According to mBJ, Ag2CdMgCs2S4 [C222, orthorhombic] has a conduction-band effective mass of 0.52 m0.
At the r2SCAN level, AlHg2AgSe4 [I-42m, tetragonal] shows a conduction-band effective mass of 0.06 m0.
At the N12 level, Zn3P2O8 [P-1, triclinic] (-2.25% uniaxial strain along [010], other dimensions held) shows a conduction-band effective mass of 0.46 m0.
At the PBEsol level, Ta2LuYO8 [I-4, tetragonal] shows a conduction-band effective mass of 1.88 m0.
According to LDA, Ba2PbZr3O9 [C2] has a conduction-band effective mass of 0.61 m0.
At the PBEsol level, CaOF [C2/m, monoclinic] shows a conduction-band effective mass of 1.30 m0.
According to r2SCAN+D3(BJ), C8H9NSe [P-1, triclinic] has a conduction-band effective mass of 1.55 m0.
According to r2SCAN, Ga4Cu2S6IBr [P1, triclinic] (at 4.5 GPa) (remark: doubtful) has a conduction-band effective mass of 0.29 m0.
At the HSE06 level, ZnMn2TiO6 [R3] (remark: doubtful) shows a conduction-band effective mass of 2.49 m0.
According to r2SCAN, In2Sc2Ga3N7 [I4/mmm, tetragonal] has a conduction-band effective mass of 0.37 m0.
At the LDA level, C5H5FBrN [P2_1/m, monoclinic] (at 6 GPa) shows a conduction-band effective mass of 1.34 m0.
According to r2SCAN+rVV10, KMnCl3 [Pm-3m] (-3% biaxial strain in the (111) plane) (remark: doubtful) has a conduction-band effective mass of 5.25 m0.
At the r2SCAN+D3(BJ) level, Hf2Zr3S7Se3 [P3m1, trigonal] shows a conduction-band effective mass of 0.61 m0.
At the r2SCAN level, Fr2TeCl6 [Fm-3m, cubic] (+2.4% biaxial strain in the (110) plane, other dimensions held) (remark: doubtful) shows a conduction-band effective mass of 0.77 m0.
At the rev-vdW-DF2 level, CN2OSe2 [P2_12_12_1, orthorhombic] (at 1 GPa) shows a conduction-band effective mass of 1.29 m0.
At the HSE12 level, CdBa2O3 [I4/mmm, tetragonal] (on the lattice of Sr2CdO3) shows a conduction-band effective mass of 0.58 m0.
According to r2SCAN, Ge2N2O [Cmc21] (+3.38% shear strain between [100] and [010]) has a conduction-band effective mass of 0.32 m0.
At the LDA level, PbCdTe2 [P3m1] shows a conduction-band effective mass of 0.29 m0.
According to HSE06+D3, C12H10Cl2HgN2O4 [P-1, triclinic] (at 2 GPa) has a conduction-band effective mass of 3.33 m0.
According to HSE06+D3, α-CF4 [C2/c, monoclinic] (at 2 GPa) has a conduction-band effective mass of 0.64 m0.
According to HSE06, Ag2ScNaCl6 [R3, rhombohedral] (at 6 GPa) (remark: doubtful) has a conduction-band effective mass of 2.43 m0.
According to r2SCAN+D4, SrNa4Te2F2 [P4/mmm, tetragonal] has a conduction-band effective mass of 0.45 m0.
At the HSE06 level, AlKTe2 [P4_2/m, tetragonal] shows a conduction-band effective mass of 0.71 m0.
At the MS2 level, SbNO [I2_12_12_1, orthorhombic] (-4.5% uniaxial strain along [001]) shows a conduction-band effective mass of 0.46 m0.